Simulation summary

With MACE-MPA-0 (machine-learned potential), we obtain for Sb₂InP₃ (space group P6̄m2) (remark: without LO-TO splitting) a highest Γ-point phonon frequency of 222 cm-1.

With GGA-PBEsol, we obtain for Ga3AlAs4 (space group Pmm2) a frequency of the lowest Γ-point optical mode (negative values denote imaginary frequencies) of 71.20 cm-1.

Calculations on NiAs-type PtSb with GGA-PBEsol yield a density of states N(E) averaged over approximately EF ± 0.2 eV of 0.457 states/eV per atom, a mean magnitude of the group velocity on the Fermi surface of 7.566 10⁵ m/s, an intraband plasma frequency ωp (isotropic average) of 6.470 eV, a Drude ħω_p (ab-plane component) of 6.572 eV, a Drude plasma energy ħω_p along the c axis of 6.261 eV and a ρ × λ (directional average) of 10.53 10⁻¹⁶ Ω m².

With GGA-PBE, we obtain for Hf3TiS8 (space group P-4m2) an electron effective mass of 0.20 m_0.